Simulation summary

formula, space group, functional, result
cubic Ca12Be17O29, F-43m, r2SCAN meta-GGA, average second-order on-site IFC of Ca atoms 152 N/m; average second-order on-site IFC of Be atoms 286 N/m; average second-order on-site IFC of O atoms 247 N/m
Heusler Ru2MnSi, Fm-3m, r2SCAN meta-GGA, average second-order on-site IFC of Ru atoms 220 N/m; average second-order on-site IFC of Mn atoms 228 N/m; average second-order on-site IFC of Si atoms 148 N/m
Sr4GeN4, P21/c, r2SCAN meta-GGA, average second-order on-site IFC of Sr atoms 112 N/m; average second-order on-site IFC of Ge atoms 334 N/m; average second-order on-site IFC of N atoms 147 N/m
triclinic MgAl2VO6, P1, r2SCAN+U, average second-order on-site IFC of Mg atoms 194 N/m; average second-order on-site IFC of Al atoms 298 N/m; average second-order on-site IFC of V atoms 437 N/m; average second-order on-site IFC of O atoms 259 N/m
Ca2Mg5Si8O22(OH)2, C2/m, r2SCAN meta-GGA, average second-order on-site IFC of Ca atoms 133 N/m; average second-order on-site IFC of Mg atoms 187 N/m; average second-order on-site IFC of H atoms 292 N/m; average second-order on-site IFC of Si atoms 753 N/m; average second-order on-site IFC of O atoms 351 N/m
YMgGaS4, Imma, r2SCAN meta-GGA, average second-order on-site IFC of Y atoms 157 N/m; average second-order on-site IFC of Mg atoms 72 N/m; average second-order on-site IFC of Ga atoms 145 N/m; average second-order on-site IFC of S atoms 118 N/m
monoclinic K2(HCO3)F·H2O, P2_1/m, r2SCAN meta-GGA, average second-order on-site IFC of K atoms 43 N/m; average second-order on-site IFC of H atoms 246 N/m; average second-order on-site IFC of C atoms 914 N/m; average second-order on-site IFC of O atoms 465 N/m; average second-order on-site IFC of F atoms 59 N/m
monoclinic CdBeTe2, Cm, r2SCAN+rVV10, average second-order on-site IFC of Cd atoms 86 N/m; average second-order on-site IFC of Be atoms 88 N/m; average second-order on-site IFC of Te atoms 122 N/m
orthorhombic Ca3AlP3, Pnma, r2SCAN meta-GGA, average second-order on-site IFC of Ca atoms 83 N/m; average second-order on-site IFC of Al atoms 146 N/m; average second-order on-site IFC of P atoms 117 N/m
tetragonal LaFeGe3, I4mm, r2SCAN meta-GGA, average second-order on-site IFC of La atoms 98 N/m; average second-order on-site IFC of Fe atoms 188 N/m; average second-order on-site IFC of Ge atoms 103 N/m
tetragonal Zn2GeSiP4, I-4, r2SCAN meta-GGA, average second-order on-site IFC of Zn atoms 119 N/m; average second-order on-site IFC of Ge atoms 219 N/m; average second-order on-site IFC of Si atoms 244 N/m; average second-order on-site IFC of P atoms 204 N/m
monoclinic Ba3Mn2V4O14F2, C2/m, r2SCAN+U, average second-order on-site IFC of Ba atoms 93 N/m; average second-order on-site IFC of Mn atoms 127 N/m; average second-order on-site IFC of V atoms 799 N/m; average second-order on-site IFC of O atoms 238 N/m; average second-order on-site IFC of F atoms 77 N/m
Pd3Ag2S, P4132, r2SCAN meta-GGA, average second-order on-site IFC of Pd atoms 96 N/m; average second-order on-site IFC of Ag atoms 74 N/m; average second-order on-site IFC of S atoms 209 N/m
orthorhombic Cd4OS3, Pmn2_1, r2SCAN meta-GGA, average second-order on-site IFC of Cd atoms 104 N/m; average second-order on-site IFC of O atoms 147 N/m; average second-order on-site IFC of S atoms 123 N/m
LaAg3S3, R-3, r2SCAN meta-GGA, average second-order on-site IFC of Ag atoms 36 N/m; average second-order on-site IFC of La atoms 113 N/m; average second-order on-site IFC of S atoms 93 N/m
ScAlO3 perovskite, Pnma, r2SCAN meta-GGA, average second-order on-site IFC of Sc atoms 254 N/m; average second-order on-site IFC of Al atoms 331 N/m; average second-order on-site IFC of O atoms 248 N/m
NdBO3, Pnma, r2SCAN meta-GGA, average second-order on-site IFC of Nd atoms 193 N/m; average second-order on-site IFC of B atoms 650 N/m; average second-order on-site IFC of O atoms 314 N/m
Co3S4, Fd-3m, r2SCAN meta-GGA, average second-order on-site IFC of Co atoms 218 N/m; average second-order on-site IFC of S atoms 187 N/m
cubic Ag3TaSe4, P-43m, r2SCAN+rVV10, average second-order on-site IFC of Ag atoms 71 N/m; average second-order on-site IFC of Ta atoms 315 N/m; average second-order on-site IFC of Se atoms 141 N/m
monoclinic MnCr2Se4, C2/m, r2SCAN meta-GGA, average second-order on-site IFC of Mn atoms 65 N/m; average second-order on-site IFC of Cr atoms 159 N/m; average second-order on-site IFC of Se atoms 119 N/m
tetragonal Gd2W2O7, I4_1/a, r2SCAN+U, average second-order on-site IFC of Gd atoms 188 N/m; average second-order on-site IFC of W atoms 450 N/m; average second-order on-site IFC of O atoms 197 N/m
monoclinic Ba3PdAl10O20, C2/m, r2SCAN meta-GGA, average second-order on-site IFC of Ba atoms 102 N/m; average second-order on-site IFC of Pd atoms 735 N/m; average second-order on-site IFC of Al atoms 417 N/m; average second-order on-site IFC of O atoms 275 N/m
orthorhombic TlHgCl3, Pnma, r2SCAN+rVV10, average second-order on-site IFC of Tl atoms 24 N/m; average second-order on-site IFC of Hg atoms 97 N/m; average second-order on-site IFC of Cl atoms 52 N/m
hexagonal Ti5CuSb3, P6_3/mcm, r2SCAN meta-GGA, average second-order on-site IFC of Ti atoms 139 N/m; average second-order on-site IFC of Cu atoms 79 N/m; average second-order on-site IFC of Sb atoms 171 N/m